First-principles data

1. orthorhombic SrCaAg₂Au₂Si₄ (space group C222), on the lattice of SrCaAg2Cu2Si4: mBEEF density of states within about 0.2 eV of the Fermi energy 0.250 states/eV per atom
2. tetragonal Al₂NP (space group P4̄m2), -2.4% uniaxial strain along [100], other dimensions held: DFT (r2SCAN) (remark: doubtful: the average over energy may be far from the value at the Fermi level itself, and can even change the other way) density of states within about 0.2 eV of the Fermi energy 0.080 states/eV per atom